DFT results

V$_8$Co (I4/mmm) by r2SCAN meta-GGA → magnetic moment 0.1 μB/atom
Ti3VS6 (P-31c) by r2SCAN meta-GGA → log-log slope of magnetic moment versus volume 1.01, bulk modulus 74.8 GPa